{"formula": "Ca2MgMoO6", "sg": "Fm-3m", "xc": "DFT (PBEsol)", "Poisson's ratio (Hill)": 0.271, "longitudinal wave speed cL in a polycrystal [km/s]": 7.794, "polycrystalline transverse sound velocity [km/s]": 4.369, "Debye temperature ΘD from the average sound velocity [K]": 638.3}
{"formula": "hexagonal YGaO₃", "sg": "P6₃cm", "xc": "HSE12", "calculated maximum bandgap in the neighbourhood of the Fermi energy [eV]": 5.290, "calculated HOMO-LUMO energy gap ΔEHL [eV]": 5.290}
{"formula": "MgO(112̄0)", "sg": "P6₃mc", "case": "6.5 Å film", "xc": "DFT (PBEsol)", "calculated bandgap energy [eV]": 2.97, "experimental value": "bulk MgO (rock-salt, Fm-3m): band gap = 7.8 eV (approximate)"}
{"formula": "Sr2PdGe2", "sg": "C2/m", "case": "neutral Sr vacancy (11-fold site), 30-atom cell", "xc": "HSEsol", "DOS within ~0.4 eV of EF [states/eV per atom]": 0.423}
{"formula": "Co₂AlSi₂", "sg": "P3̄m1", "case": "Ag dopant on a Co site (Ag_Co), 1 in 12", "xc": "DFT (r2SCAN)", "DOS within ~0.4 eV of EF [states/eV per atom]": 0.252}
{"formula": "CsCaP", "sg": "P4/nmm", "case": "neutral vacant P site (Va_P), 48-atom cell", "xc": "DFT (PBEsol)", "remark": "doubtful: the moment doesn't fit the electron count, so bands are partly filled on this k-mesh", "total magnetic moment per cell [μB]": 0.567, "maximum local spin moment [μB]": 0.030}
{"formula": "Sc₄CoCu₃(110)", "sg": "P4/mmm", "case": "4.5 Å film", "xc": "hybrid DFT (HSE06)", "DOS within ~0.2 eV of EF [states/eV per atom]": 0.483, "maximum local spin moment [μB]": 1.616}
{"formula": "Pt₃Pd₂", "case": "film with its surfaces parallel to the (110) planes, about 8 Å thick ({100} on the underlying cubic axes), with Ni for the outermost Pd", "xc": "DFT (r2SCAN)", "calculated bandgap energy [eV]": 0.00}
{"formula": "LuBiO3", "sg": "Pnma", "case": "(100) surface, 12.2 Å film", "xc": "hybrid DFT (HSE06)", "mean nearest-neighbor separation [Å]": 2.154, "film thickness measured between the outermost atomic centers [Å]": 11.01, "smallest interatomic separation [Å]": 2.099}
{"formula": "AgTaS₃", "sg": "Cmcm", "case": "Au dopant on an Ag site (Au_Ag), 1 in 6", "xc": "r2SCAN+SOC", "remark": "doubtful: the average over energy may be far from the value at the Fermi level itself, and can even change the other way", "DOS within ~0.4 eV of EF [states/eV per atom]": 0.037}
{"formula": "Sc₆RuTeSe", "sg": "P6̄", "xc": "LDA (VWN)", "calculated bandgap energy [eV]": 0.00}
{"formula": "MgCu₅(100)", "sg": "C2/m", "case": "11.6 Å film", "xc": "hybrid DFT (HSE06)", "DOS within ~0.2 eV of EF [states/eV per atom]": 0.285}